DFT results

- Cs$_{2}$CuTaSe$_{4}$ (Fddd): r2SCAN+rVV10 calculated bandgap energy 2.19 eV
- olivine-type CaYGaO$_{4}$ (Pnma): HSE06 with spin-orbit coupling calculated bandgap energy 5.35 eV
- AlSiTe (R$\bar{3}$m): optB86b-vdW calculated bandgap energy 0.90 eV
- CaBe2Ge2-type SrPd$_{2}$Sb$_{2}$: r2SCAN calculated bandgap energy 0.00 eV [measured: band gap = 0 eV (CaBe2Ge2 type, a metal, no gap)]
- Ti$_{5}$GeSi$_{2}$ (I4/mcm): r2SCAN calculated bandgap energy 0.00 eV
- SrCd(CO$_{3}$)$_{2}$ (R$\bar{3}$): r2SCAN calculated bandgap energy 4.20 eV
- GeI$_{2}$Cl$_{2}$ (C2/c): HSE06 calculated bandgap energy 3.47 eV
- PtCrO$_{4}$ (Cmmm): r2SCAN calculated bandgap energy 0.00 eV
- Sr$_{2}$Zn$_{3}$As$_{2}$O$_{2}$ (I4/mmm): r2SCAN calculated bandgap energy 1.07 eV
- Sr2TeF2 (I4/mmm): an optimally tuned hybrid with spin-orbit coupling calculated bandgap energy 3.95 eV
- KIO4 (I41/a): HSE06 calculated bandgap energy 4.44 eV
- Li$_{2}$Cu$_{5}$Si$_{4}$O$_{14}$ (P$\bar{1}$): r2SCAN+U+rVV10 calculated bandgap energy 2.42 eV